fivefold site of GaF₃(011̄2), ligand transfer F* + SOCl2 → Cl* + SOFCl, which hands Cl to a top Ga atom (originally bonded to 5 F), in-plane supercell area: 2.01 nm2
functional: transition-state theory on rev-vdW-DF2//r2SCAN+rVV10
remark: r2SCAN+rVV10 missed its lab check on barriers; the barrier may be largely the molecule's release from another site; the products lie above the transition state
log10 of the rate of crossing the barrier in s⁻¹ (from the gas at 1 Torr, per free site, 150 °C): 2.6
log10 of the rate of crossing the barrier in s⁻¹ (from the gas at 1 Torr, per free site, 250 °C): 2.1
log10 of the rate of crossing the barrier in s⁻¹ (from the gas at 1 Torr, per free site, 350 °C): 1.8
log10 of the rate constant of crossing the barrier in s⁻¹ (from the adsorbed state, 150 °C): 3.0
log10 of the rate constant of crossing the barrier in s⁻¹ (from the adsorbed state, 250 °C): 4.8
log10 of the rate constant of crossing the barrier in s⁻¹ (from the adsorbed state, 350 °C): 6.0

gaseous TeHCl, name: chlorohydridotellurium
functional: binary-encounter-Bethe (BEB) theory on Hartree-Fock orbitals with an ωB97M-V threshold
remark: this method missed its lab check
peak total electron-impact ionization cross section: 8.67 Å²

pristine (11̄02) facet of α-phase Al₂O₃, Cl atom (bonded to Al of the surface; accepting an H bond from O) of reacted HCl (split into Cl (on Al) and H (on O)), coverage 0.82 × 10¹⁴ cm⁻²
functional: PBEsol ΔSCF on r2SCAN+rVV10 geometries
remark: not checked against measurements; other products may be lower
core-level Cl 2p3/2 binding-energy shift (relative to Cl bonded to H in gaseous HCl): -3.71 eV

non-polar orthorhombic (Pbcn) HfO2 with Ba on 6.25% of the cation sites and W on 6.25% of the cation sites, stress-free, one quasi-random Hf28Ba2W2O64 cell
functional: PBEsol
remark: not checked against measurements
shortest edge of the pseudocubic cell: 4.981 Å
middle edge of the pseudocubic cell: 5.172 Å
longest edge of the pseudocubic cell: 5.673 Å

O-site N near the a-Al₂O₃/a-InGaZnO₄ interface, 0.4 Å into the amorphous Al2O3 from interface 2, at a site bonded to 2 Al + 2 In, Fermi level at the VBM of amorphous InGaZnO4, against N2 molecules and O2 molecules
functional: HISS
remark: one site in one model; includes a wider rearrangement of the stack; an unsure charge correction; not checked against measurements
formation energy (charge +5): -6.35 eV
formation energy (charge +4): -4.79 eV

CoCp(CO)2 adsorbed on Si-terminated CoSi2(111) precovered with 8.1 Cl per nm², 1.49 nm² cell
functional: r2SCAN+rVV10//rev-vdW-DF2
remark: the same calculation in rev-vdW-DF2 missed its lab check on clean surfaces; the surface itself rearranges; it binds differently on the clean surface
change in adsorption energy from the clean surface (positive if weaker): 1.08 eV

Co (No. 225), Br interstitial defect (Brᵢ), ferromagnetic, lowest-energy site, Br coordinated by 6 Co, host Co relaxed off the lattice sites
functional: RPBE
shortest Br-Co distance: 2.13 Å
distance of Br from the nearest ideal Co site (a vacated one): 1.04 Å

amorphous In-Ga-Zn oxide (In:Ga:Zn = 1:4:1), O atom (bonded to 1 In, 1 Ga and 1 Zn; 3.05 Å from the defect) at an O vacancy with one H 2.6 Å away (charge -1; as H on metal; the missing O was bonded to 1 In and 2 Ga; the metals nearest to the vacant site are Ga at 1.4 Å, In at 1.9 Å, Ga at 2.1 Å, Zn at 3.1 Å and Ga at 3.4 Å)
functional: r2SCAN
remark: such values missed their lab check; a learned potential made the glass; metals trap two of the electrons, and in HSE06 such forms are almost never as stable as charge +1
quadrupole coupling C_Q of ¹⁷O: 5.07 MHz
field-gradient asymmetry η: 0.37

fluorinated monoclinic ZrO2(-111), with 18.0 F per nm², reaction ZrBr3* + F* → Zr vacancy + ZrFBr3(g) at a top Zr atom (originally bonded to 6 F; already out on the surface, 6.4 Å from its lattice site), in a rebuilt form of the surface, 1.33 nm² cell
functional: ωB97M-V//r2SCAN+rVV10
remark: not checked against measurements; the surface has many rebuilt forms, and lower ones may exist; the surface is metastable, as it has a lower form
desorption energy of the etch product: 2.59 eV

reactant complex (RC) of the protolysis ZrCl₄(g) + CH₃CH₂OH(g) → Zr(CH₃CH₂O)Cl₃(g) + HCl(g), spin singlet
functional: PW6B95-D3(BJ)//ωB97X-D3(BJ)
remark: not checked against measurements
enthalpy at 298 K relative to the separated reactants: -77.7 kJ/mol

Si₃N₄ on the polar planes of Al₀.₂₅Ga₀.₇₅N, N atom (bonded to 2 Al at 1.83 to 1.84 Å and 2 Ga at 1.91 to 2.20 Å; 2.5 Å from the defect's centre; 1.5 Å into the Al0.25Ga0.75N from the interface at the N face (000-1) of Al0.25Ga0.75N) at an N vacancy (charge -1; 3.3 Å into the Al0.25Ga0.75N from the interface at the N face (000-1) of Al0.25Ga0.75N) in a stack
functional: PBEsol ΔSCF on HSE06 geometries
remark: atoms' shifts narrowly missed their lab check; one small model of the interface
core-level N 1s binding-energy shift (relative to the mean line inside the Al0.25Ga0.75N without the defect): -1.30 eV
initial-state part of the N 1s shift (relative to the mean line inside the Al0.25Ga0.75N without the defect): -1.25 eV
final-state (screening) part of the N 1s shift (relative to the mean line inside the Al0.25Ga0.75N without the defect): -0.05 eV

Y-O bond breaking by HCl(aq) in Y₂O₃ modeled as an YF₂(H₂O)-OY(OH)₂(H₂O) cluster, route starting with metal binding of the new group, in 1 M pre-associated etchant with 3 extra explicit solvent waters
functional: ωB97M-V/C-PCM//B3LYP-D4
remark: this method missed its lab check; the metal has fewer neighbors than in many solids, so may react far more easily than its film; the metal may hold too few waters; ωB97M-V's barriers on metals are below measured ones; forms with a further bridge, which can be much lower, were left out
Gibbs energy barrier at 25 °C (largest rise from the reactants or any minimum reached first): 56.1 kJ/mol
log10 of the Eyring rate per bond in s⁻¹ (25 °C, 1 mol/L of preassociated etchant): 3.0

amorphous Ga-Zn oxide (Ga:Zn = 1:2), Zn atom (bonded to 4 O and 1 H; to 4 O without the defect; 1.85 Å from the defect) at an O vacancy with one H 2.8 Å away (charge -1; as H on metal; the missing O was bonded to 3 Ga; the metals nearest to the vacant site are Ga at 1.5 Å, Ga at 1.6 Å, Ga at 2.5 Å, Zn at 3.3 Å and Zn at 3.7 Å)
functional: LAK on r2SCAN geometries
remark: such values missed their lab check; a learned potential made the glass; metals trap two of the electrons, and in HSE06 such forms are almost never as stable as charge +1
quadrupole coupling C_Q of ⁶⁷Zn: 16.1 MHz

ZnGaInO₄ (No. 10), complex of the Zn vacancy and Ga-site Sn (V_Zn–Sn_Ga), cation-ordered structure, total magnetic moment 1 μB for q = +2 and 0 μB for q = +1
functional: r2SCAN
remark: one charge is never the lowest (negative U)
mass-weighted displacement ΔQ between the charge states (+2/+1): 3.40 amu^½ Å
largest displacement of an atom between the charge states (+2/+1): 0.30 Å

a free-standing (110) film of 6 cation layers cut from tetragonal (P42/nmc) HfO2, indexed on a 3.6 × 3.6 × 5.2 Å cell, with 2 NH3 taken up on each face per 26 Å² cell
functional: PBEsol on r2SCAN+rVV10 geometries
remark: not checked against measurements; it may have no barrier to the lower form; the bare film was held to its symmetry; only metastable
energy change from the bare film (per NH3 taken up, negative if favorable): -0.901 eV

AlSb (No. 216), Si_Sb at the Sb core of the 30° Shockley partial dislocation, Burgers vector 1/6⟨112⟩, line along ⟨110⟩, glide plane (111), core structure: glide set, with its core atoms paired along the line, one defect per 17.5 Å of line
functional: r2SCAN
remark: this method missed its lab check in Si; includes the potential of a charged line, which depends on the cell
binding energy to the dislocation (positive if they attract, charge -1): 0.37 eV

gaseous ZnEt2, name: diethylzinc (DEZ)
functional: G0W0@ωB97X-D3(BJ)//ωB97X-D3(BJ)
remark: not checked against measurements
binding energy of occupied level 14 (counted from the highest, with levels of like energy grouped): 19.9 eV
binding energy of occupied level 15 (counted from the highest, with levels of like energy grouped): 23.6 eV

silver (111) surface, bare before adsorption, with 27.8 × 10¹⁴ F atoms/cm² adsorbed, in-plane supercell area: 0.86 nm2
functional: r2SCAN+rVV10
remark: a rebuilt layer, which a real surface needn't reach; from a provisional projection
mean ICOHP of the intact back bonds to Ag before the modification (lifted surface Ag bonded to 3 F of the added atoms): -0.59 eV
mean ICOHP of the intact back bonds to Ag after the modification (lifted surface Ag bonded to 3 F of the added atoms): -0.54 eV

rutile TiO2 (P42/mnm), Re on Ti's site, net spin 1 μB at charge +2 and 2 μB at charge +1, in a metastable form at charge +1
functional: HISS
remark: depends on the cell's size; the host also self-traps holes; such values missed their lab check
emission width at 0 K (hole capture at charge +1): 0.54 eV

4H-SiC, complex of C-site S and C-site N (S_C–N_C), lowest-energy structure taken separately for each charge
functional: HSE06
remark: not checked against measurements
transition level above the valence band top at a hydrostatic volume change of -1.5% (+1/0): 3.032 eV
transition level above the valence band top at a hydrostatic volume change of +1.5% (+1/0): 3.002 eV
transition level above the valence band top at -2% biaxial strain in the (001) plane (+1/0): 2.944 eV
transition level above the valence band top at +2% biaxial strain in the (001) plane (+1/0): 2.902 eV
transition level above the valence band top at -1% strain under uniaxial stress along [100] in the most favourable orientation (+1/0): 2.951 eV
transition level above the valence band top at +1% strain under uniaxial stress along [100] in the most favourable orientation (+1/0): 2.991 eV

an extra Sb atom in amorphous Ir45Ta55, relaxed from the largest voids, mean over sites
functional: r2SCAN
remark: a learned potential made the glass
Bader charge of Sb (at rest): -0.21 e
Bader volume of Sb (at rest): 19.2 Å³
magnetic moment of Sb (at rest): 0 μB
distance from Sb to its nearest atom (at rest): 2.58 Å

GaAs (No. 216), ordered alloy with Si substituting for 1 of 8 As atoms, charge-neutral Ga₈As₇Si cell with F4̄3m symmetry, sheared on the (111) plane in the [112̄] direction, remaining stresses relaxed to zero
functional: r2SCAN
volume change (at 21% shear strain): -0.9 %
volume change (at 24.5% shear strain): -1.3 %
volume change (at 28% shear strain): -1.7 %
volume change (at 31.5% shear strain): -2.2 %
volume change (at 35% shear strain): -2.9 %
volume change (at 38.5% shear strain): -3.6 %

amorphous Si3N4 with 4.3 F and 4.3 NH per nm², etch step (*N)2SiF2 + Cl(g) → (*N)SiClF2 + *N• (Cl• breaking the Si-N back bond, from the Si side; once the site has reacted with 1 HF), initial first coordination shell of one Si: F at 1.58, 1.58 Å and N at 1.73, 1.74 Å, in-plane cell area 1.16 nm²
functional: HSE06-D3(BJ)//r2SCAN+rVV10
remark: this method missed its lab check on barriers; a barrierless path may exist; a higher saddle may lie on the way; a lower path may exist; any barrier to the etchant's arrival is left out; its edge-sharing tetrahedra may be unusually reactive; one patch of a glass that a learned potential made; one site of one small amorphous model; semilocal DFT tends to lower or remove radicals' barriers; the saddle covers only a later part of the step; the surface is metastable, as it has a lower form; without the halogen atom's spin-orbit coupling
transition-state energy (relative to the separated reactants): 0.10 eV

C dangling bond (backed by three C, a C on a Si site of the top layer) with added O near the interface of SiO2 on the polar faces of 4H-SiC (model 4), 1.1 Å into the 4H-SiC from its (0001) silicon-face interface with SiO₂ (interface 1)
functional: HSE06
remark: one site in one model; a lower structure may be missing; the passivant also bonds to other atoms; the defect moves or rebonds away from this site; this method missed its lab check
transition level above valence band of 4H-SiC (+1/0): 1.15 eV

amorphous In₂O₃, In atom (bonded to 6 O at 2.09 to 2.51 Å), defect-free, melt-quenched sample 7
functional: r2SCAN with semicore states
remark: such values missed their lab check, which had only other elements; a learned potential made the glass
quadrupole coupling C_Q of ¹¹⁵In: 304 MHz

lanthanum-doped HfO₂, monoclinic P21/c polymorph, 6.25% cation-site substitution, 1.56% of O sites vacant as compensation, lattice-matched to the polar phase's (001) plane under 0% biaxial strain, own minimum-energy orientation, cation disorder from a single Hf₃₀La₂O₆₃ SQS
functional: r2SCAN
remark: not checked against measurements
energy relative to the polar Pca21 film: -25.3 meV per formula unit

amorphous phase of In-Ga-Zn-O with 2:1:3 cation stoichiometry, O atom (bonded to 3 In and 1 Ga; 2.60 Å from the defect) at an O vacancy holding one H (charge -1; as H on metal; the missing O was bonded to 3 In; nearest metals In at 2.1 Å, In at 2.6 Å, In at 2.6 Å, Ga at 2.6 Å and Ga at 3.1 Å)
functional: LAK on r2SCAN geometries
remark: such values missed their lab check; a learned potential made the glass; the structure isn't a minimum in HSE06; it may ionize in a larger cell; metals trap two of the electrons, and in HSE06 such forms are almost never as stable as charge +1
quadrupole coupling C_Q of ¹⁷O: 2.56 MHz

SiH3SiHSiH3 adsorbed on Si-terminated PtSi(011) (axes b < a < c) precovered with 3.8 CH3 per nm², periodic surface cell of 1.58 square nanometres
functional: RPBE//rev-vdW-DF2
remark: the same calculation in rev-vdW-DF2 missed its lab check on clean surfaces
formation energy (against SiH4(g) and H2(g)): -0.07 eV
change in adsorption energy from the clean surface (positive if weaker): 0.28 eV

wurtzite GaN with Ca on 4.17% of the cation sites and Sn on 4.17% of the cation sites, stress-free, one quasi-random Ga44Ca2Sn2N48 cell
functional: HSE06
remark: the same calculation in r2SCAN+rVV10 missed its lab check
optical permittivity perpendicular to c: 5.18
optical permittivity along c: 5.31

monoclinic ZrO2 (P21/c), Cr on Zr's site, charge 0, spin 1, about C1 symmetry, nucleus: O with 1 Cr at 1.79 Å and 2 Zr at 2.25 to 2.27 Å, 1.79 Å from the atom with the most spin
functional: PBEsol on HSE06 geometries
isotropic ¹⁷O hyperfine coupling a: 3.94 MHz
axial ¹⁷O hyperfine coupling b (A∥ = a + 2b): -6.46 MHz
quadrupole coupling eQVzz/h of ¹⁷O: 3.10 MHz
net spin on the atom (in its Voronoi cell): -0.022 electrons

a regular Ge-Si bond near the interface of SiO2 on Ge(001), 0.2 Å into the amorphous SiO2 from interface 2, at a site bonded to 2 Ge + 1 O + 1 Si, Fermi level at the VBM of Ge
functional: HSE06
remark: one site in one model; includes a wider rearrangement of the stack; the defect moves or rebonds away from this site; not checked against measurements
formation energy from the neutral site as built (charge +1): 0.23 eV

the reaction cyclo[CCH2CH2CCHCH2CHCH]* → cyclo[CCCH2CH2CCHCH2CH]* + H* on Ir(100)
functional: harmonic transition-state theory on optB88-vdW//rev-vdW-DF2
remark: the same calculation in rev-vdW-DF2 missed its lab check on barriers
log10 of the forward rate constant in s⁻¹ (200 °C): 12.0
log10 of the forward rate constant in s⁻¹ (300 °C): 12.2
log10 of the forward rate constant in s⁻¹ (400 °C): 12.4
log10 of the backward rate constant in s⁻¹ (300 °C, per site at unit coverages): 7.2